First-principles data

Compound & Method & Remark & Result \\
\hline
one strontium atom on free-standing monolayer 1H-MoS₂ with oxygen in place of one sulfur of the upper face & r2SCAN+rVV10 & this method missed its lab check; may not be converged & E_ads at the most favorable site, referenced to the isolated atom, positive for binding 2.78 eV; energy at the top of the pass-through barrier, relative to the atom far from the sheet 5.40 eV; lowest-energy-site energy with respect to bulk strontium -0.80 eV; energy of the penetration transition state referenced to bulk Sr 7.37 eV; energy of the lowest-energy site referenced to the adatom on the pristine sheet -1.02 eV; transition-state energy for passing through the sheet, relative to an adatom on the pristine sheet 7.15 eV \\
single Cd atom on free-standing ML 1T-SnS₂ with a top-bottom S vacancy pair at the shortest possible separation & RPBE on r2SCAN+rVV10 geometries & the same calculation in r2SCAN+rVV10 missed its lab check & E_ads at the most favorable site, referenced to the isolated atom, positive for binding -0.28 eV; energy at the top of the pass-through barrier, relative to the atom far from the sheet 0.97 eV; energy of the lowest-energy site referenced to the adatom on the pristine sheet -0.33 eV; transition-state energy for passing through the sheet, relative to an adatom on the pristine sheet 0.36 eV \\